With r2SCAN meta-GGA, we obtain for Ga4Se3S5 (space group P1) (+2.4% biaxial strain in the (001) plane, other dimensions held) an energy relative to the unstrained cell of 5.648 meV/atom and a mean in-plane stress, positive in tension of 1.461 GPa.
With PET-OMAD-S (machine-learned potential), we obtain for Be4Si3CN8 (space group No. 5) (-2.4% uniaxial strain along [001]) an energy relative to the unstrained cell of 6.951 meV/atom and a uniaxial stress, positive in tension of -11.63 GPa.
With r2SCAN meta-GGA, we obtain for ZnGaAlS2O2 (space group No. 5) (-1% biaxial strain in the (001) plane) an energy relative to the unstrained cell of 1.836 meV/atom and a mean in-plane stress, positive in tension of -1.819 GPa.
Calculations on akimotoite (MgSiO3) (space group R-3) (+3% uniaxial strain along [0001]) with PET-OMAD-S (machine-learned potential) yield an energy relative to the unstrained cell of 7.819 meV/atom and a uniaxial stress, positive in tension of 9.266 GPa.
Calculations on La2YO3 (space group No. 164) (+2.4% biaxial strain in the (0001) plane) with MACE-MPA-0 (machine-learned potential) yield an energy relative to the unstrained cell of 12.43 meV/atom and a mean in-plane stress, positive in tension of 5.126 GPa.
With MACE-MPA-0 (machine-learned potential), we obtain for cubic cesium silver bismuth chloride (-1.6% biaxial strain in the (001) plane) an energy relative to the unstrained cell of 1.786 meV/atom and a mean in-plane stress, positive in tension of -0.585 GPa.
Calculations on Mg2CdZnO4 (space group P-4m2) (+2% biaxial strain in the (001) plane) with DFT-LDA yield an energy relative to the unstrained cell of 1.796 meV/atom and a mean in-plane stress, positive in tension of 1.113 GPa.
With EAM (force field), we obtain for Pd2Ni (space group No. 139) (+3% uniaxial strain along [001]) an energy relative to the unstrained cell of 2.882 meV/atom and a uniaxial stress, positive in tension of 2.363 GPa.